Calculated properties

We ran DFT-r2SCAN on W₂SiP in P4mm and found that its volume is 13.9 Å³ per atom.
We ran DFT-PBEsol on LaAu4Ag2 in I4/mmm and found that its volume is 19.5 Å³ per atom.
We ran DFT-PBEsol on Ba₂TeH₂ in P-3m1 (8 GPa) and found that its volume is 23.9 Å³ per atom.
When SnBr2 in C2/m (+0.75% uniaxial strain along [100]) is calculated with rVV10, the volume is 32.1 Å³ per atom.